compound & space group & system & method & remark & result \\
\hline
In-Ga-O in the amorphous phase (In:Ga at. ratio 1:1) & - & O atom (bonded to 1 In and 2 Ga at 1.86 to 2.13 Å), pristine, quenched model 3 & LAK on r2SCAN geometries & such values missed their lab check; a learned potential made the glass & ¹⁷O NMR quadrupolar coupling parameter C_Q 4.98 MHz \\
threefold-coordinated N with a dangling bond (bonded to two Si and one Ga) near Si$_{3}$N$_{4}$/GaN interfaces on polar GaN faces & - & 1.3 Å into the amorphous Si3N4 from interface 1, the Ga face, (0001), of GaN against Si3N4, total charge +1, reaction: N-H + H on an anion → bare N + H2 & r²SCAN & one path at one site in one model; a lower spin state wasn't relaxed; not checked against measurements & total-energy change from initial to final state 4.36 eV \\
hydrogen-passivated Si(100)-2×1 surface with one hydrogen atom on each dimer atom & - & etch step (*Si)2(*SiH)SiBr + HBr(g) → (*Si)2SiBr2 + *SiH2 (HBr breaking the Si-Si dimer bond), simulation cell of 1.18 nm² & r2SCAN+rVV10 & not checked against measurements & ΔE$_{rxn}$ from isolated reactants to product -0.58 eV \\
glassy TiO$_{2}$ & - & reaction Ti-O + H2 → Ti-H + H-O of one molecule with one Ti-O bond, one bond chosen for product stability, 1.82 Å long, coordination 5 O at the attacked Ti and 2 Ti at the leaving O, angle at that O 146° & r2SCAN+rVV10 & barely checked against measurements; a learned potential made the glass; other bonds change too; probably about 0.2 eV too low, to judge by coupled cluster on molecules; the search is unsure in glasses with a metal; reducing the cations instead may be far more favourable; the attacked bond doesn't fully break & energy of the transition state with respect to the separated reactants (free molecule and glass) 1.43 eV; E$_{a}$ (from the molecule's lowest state next to the bond) 0.74 eV \\
amorphous SiO2 with 4.1 OH per nm² & - & tricarbonyl(trimethylenemethane)ruthenium adsorbed on a full inhibitor layer of 1,2,4-triazole (bound by triazole + OH* → C2H2N3* + H2O; 3.4 per nm²), 1.45 nm² cell, gas at 10 Pa & transition-state theory on rev-vdW-DF2//r2SCAN+rVV10 & not checked against measurements; one patch of a glass that a learned potential made; the slab has a lower form; with estimated vibrations & log₁₀ of the equilibrium fractional surface coverage of the undissociated molecule at 250 °C, reactions excluded -9.6 \\
Si substituting for Sc at the coincidence interface of Al3Sc(111) with two sheets of graphene & - & one solute atom per 0.87 nm², matched at 3:16 surface cells, rotated by 30°, graphene strained by 1.8% and 1.8% & r2SCAN+rVV10 & not checked against measurements; an idealized interface, with no sites tried inside the graphene; the solute relaxes over 1 Å off that site & E$_{seg}$ at the most stable segregation site, relative to a substitutional site in bulk Al$_{3}$Sc (negative if bound) -1.26 eV \\
bond scission of adsorbed CH$_{3}$F that gives CH$_{3}$* and F* on iridium (111) & - & - & optB88-vdW//rev-vdW-DF2 & the same calculation in rev-vdW-DF2 missed its lab check; only an estimate, as no saddle converged & transition-state energy relative to the adsorbed reactant 1.09 eV; saddle-point energy with respect to the gaseous reactant 0.81 eV \\
IGZO (InGaZnO$_{4}$) & No. 10 & Ga-site vacancy paired with Si at the Ga position, Ga and Zn ordered in rows, charge -1, spin 1/2, about C1 symmetry, nucleus: Ga with 5 O at 1.85 to 2.20 Å, 1.89 Å from the atom with the most spin & HSE & this charge is never the stable one; the isotropic part lacks core polarization & smallest-magnitude principal value of the ⁶⁹Ga hyperfine tensor -89.6 MHz; gallium-69 hyperfine parameter along the principal axis of second-strongest coupling -90.9 MHz; ⁶⁹Ga A-tensor eigenvalue of largest magnitude -92.8 MHz \\